Simulation summary

NaAlTe2 (I-42d)
functional: HSE06
heat of formation: -0.8 eV atom⁻¹

LaTi$_2$CoIr (Cmcm)
functional: HSE06
heat of formation: -0.4 eV atom⁻¹

WTiN (P2/m)
functional: rVV10
remark: doubtful: it includes the strain energy of another functional's geometry
heat of formation: -0.7 eV atom⁻¹

In$_2$Ga$_3$AlP$_6$ (P-4m2)
functional: PET-MAD-S 1.6 (machine-learned potential)
heat of formation: -0.5 eV atom⁻¹

Sr6AsP3 (Cm)
functional: PET-MAD-S 1.6 (machine-learned potential)
remark: doubtful: it relaxed to a cell whose proportions differ from the given one's by over 8%
heat of formation: -1.3 eV atom⁻¹

La$_2$PtTe (R-3m)
functional: PBEsol
heat of formation: -1.3 eV atom⁻¹

Rb$_2$BiSbO$_4$ (C2)
functional: MACE-MPA-0 (machine-learned potential)
heat of formation: -1.6 eV atom⁻¹

TaZnGaSi (I-4m2)
functional: r²SCAN
heat of formation: -0.1 eV atom⁻¹

ScInCO (P6$_3$mc)
functional: LDA
heat of formation: -1.2 eV atom⁻¹

Y$_2$AgP$_2$O (C2/m)
functional: r²SCAN+D3(BJ)-ATM
heat of formation: -1.9 eV atom⁻¹

Ti$_2$NbPd (Fm-3m)
functional: PBEsol
heat of formation: -0.3 eV atom⁻¹

KNa$_2$CdH$_5$ (Immm)
functional: AM05
heat of formation: 0.0 eV atom⁻¹

RuPdP (F-43m)
functional: r²SCAN
heat of formation: -0.5 eV atom⁻¹

In$_4$GaP$_4$As (Imm2)
functional: LDA
remark: doubtful: it includes the strain energy of another functional's geometry
heat of formation: -0.2 eV atom⁻¹

Ag$_2$Zn$_2$In$_2$Se$_3$S$_3$ (P1)
functional: MS2
remark: doubtful: it includes the strain energy of another functional's geometry
heat of formation: -0.5 eV atom⁻¹

CoAlO$_3$ (R-3)
functional: r²SCAN+rVV10
heat of formation: -2.3 eV atom⁻¹

YPdGe2 (R-3m)
functional: WC
heat of formation: -0.8 eV atom⁻¹

NaLi$_3$Cl$_3$Br (Pm-3m)
functional: LDA
remark: doubtful: it includes the strain energy of another functional's geometry
heat of formation: -1.9 eV atom⁻¹

TiAs$_2$O$_6$Cl$_2$ (P-3)
functional: r²SCAN+D3(BJ)
heat of formation: -1.7 eV atom⁻¹

Rb$_2$CuBr$_3$Cl (Amm2)
functional: MS-B86bl
remark: not the ground state; doubtful: it includes the strain energy of another functional's geometry
heat of formation: -1.2 eV atom⁻¹

TiIrAg$_2$ (P4/mmm)
functional: HSE06
remark: doubtful: it includes the strain energy of another functional's geometry
heat of formation: -0.1 eV atom⁻¹

LiIn$_2$AsS$_2$ (I-4m2)
functional: r²SCAN
heat of formation: -0.9 eV atom⁻¹

MgSc$_2$Zr (P4/mmm)
functional: MACE-MPA-0 (machine-learned potential)
heat of formation: 0.0 eV atom⁻¹

Mg2Hg2S2SeTe (Cm)
functional: r²SCAN
heat of formation: -0.8 eV atom⁻¹